r²SCAN on r²SCAN+rVV10 geometries gives a Si atom (in C4H11NSi; bonded to H and N, and to O of the surface) of the adsorbed product of the step O-SiH2(NEt2)* + H → O-SiH(NEt2)* + H2 (earlier: SiH2(NEt2)2 binds at O-H and loses NEt2 as HNEt2) on OH-terminated α-cristobalite SiO2(101) bearing 4.9 single Si–OH groups per square nanometer (coverage 0.61 × 10¹⁴ cm⁻²) (remark: the product may have lower forms) a ground-state Bader charge of Si of 2.18 e, a final-state partial charge on Si from Bader analysis, including the charge of the core hole of 2.00 e, a ground-state local spin moment of Si of 0.26 μB, a μ_spin(Si) with the core hole of 0.22 μB and a Bader electrons gained by the adsorbate upon core-hole creation (overestimates the charge transfer) of 0.27.